DFT results

r2SCAN predicts that SrPt₄Au₈ [I4/mmm] (remark: metallic, and in good metals electrons carry most of the heat) has a B/G of 4.23, a longitudinal acoustic velocity of 3.30 km/s, a S-wave velocity V_S of 1.40 km/s, a mean acoustic wave velocity of 1.58 km/s, a θ_Debye of 178 K and a κ_ph,min of 0.48 W/(m·K).
r2SCAN gives K₂UTiN₄ [P2/m] a K 3p orbital occupancy per atom of 6.0, an occupied K 3p band centre relative to the VBM of -14.50 eV, a U 6d orbital occupancy per atom of 1.9, an occupied U 6d band centre relative to the VBM of -3.43 eV, a U 5f orbital occupancy per atom of 2.6 and an occupied U 5f band centre relative to the VBM of -1.89 eV.
r²SCAN+rVV10 shifted to the HSE06 gap gives InCSO₃F₃ [P-1] a refractive index in the long-wavelength limit of 1.67, an electronic dielectric constant of 2.80, a 589 nm refractive index of 1.71, a birefringence in the long-wavelength limit of 0.031, a Δn(589 nm) of 0.035 and a V_d of 29.
r2SCAN predicts that Cr₁₃Mn₃ [Amm2] has a mean atoms-in-molecules (AIM) basin volume for Cr of 13.3 Å^3 and a mean atoms-in-molecules (AIM) basin volume for Mn of 13.6 Å^3.